| crystal | method | remark | reaction energy with each species adsorbed separately [eV] |
|---|---|---|---|
| surface dissociation step CH3* + * → CH2* + H* on N/Ti-terminated TiN(100) | RPBE//rev-vdW-DF2 | not checked against measurements | 1.81 |